With r2SCAN+rVV10, we obtain for hexagonal AuSn(0001)/cubic DyH₂(111) (remark: the work of separation and contact potential missed their lab checks) a work of separation of 1.86 J/m². Calculations on tetragonal AlInP₂(100) [zincblende (110)]/orthorhombic Sr₂In₂O₅(100) with r2SCAN+rVV10 yield a work of separation of 2.04 J/m² and an interface dipole of 3.21 eV. With r2SCAN+rVV10, we obtain for SiO₂(110) [I4̄2d]/orthorhombic PbCl₂(001) a work of separation of 0.32 J/m². With r2SCAN+rVV10, we obtain for hexagonal Zr(101̄0)/monoclinic Ni₃Sn₄(100) (remark: the work of separation and contact potential missed their lab checks) a work of separation of 3.66 J/m² and a contact potential of -0.52 eV. With r2SCAN+rVV10, we obtain for cubic ZrMo₂(100)/tetragonal TaAs(001) a work of separation of 3.09 J/m² and a contact potential of -0.41 eV. Calculations on antiperovskite Ti₃InN(100)/perovskite KMgH₃(100) with r2SCAN+rVV10 (remark: this method failed a lab check: work of separation) yield a work of separation of 2.16 J/m². With r2SCAN+rVV10, we obtain for P-421m AgYTe2(001) on P41212 SiO2(001) a work of separation of 0.57 J/m² and an interface dipole of -0.30 eV. Calculations on Ir(111) bonded to rutile-structured TiO₂(110) with r2SCAN+rVV10 (remark: this method failed a lab check: a work of adhesion's change between two substrates) yield a work of separation of 0.79 J/m², a work of adhesion (at most twice the metal's surface energy) of 0.79 J/m² and a contact angle of 137 degrees. With r2SCAN+rVV10, we obtain for P-3m1 SrMg2N2(10-11) on I-42d SiO2(110) a work of separation of 1.31 J/m² and an interface dipole of -2.27 eV. Calculations on hexagonal Pd₂Si(112̄1)/orthorhombic Si₂N₂O(100) with r2SCAN+rVV10 (remark: this method failed a lab check: work of separation) yield a work of separation of 1.92 J/m². Calculations on SiO₂(110) [I4̄2d]/monoclinic LaNbO₄(110) with r2SCAN+rVV10 yield a work of separation of 0.68 J/m² and an interface dipole of 2.85 eV. With r2SCAN+rVV10, we obtain for hexagonal WN(101̄0)/spinel MgIn₂S₄(100) (remark: this method failed a lab check: work of separation) a work of separation of 0.89 J/m².